First-principles data

RuPtO4 (Cmmm)
functional: r²SCAN
formation energy: -0.9 eV/atom

orthorhombic Mg₅CdO₆ (Amm2)
functional: BLYP+D3(BJ)
formation energy: -2.7 eV/atom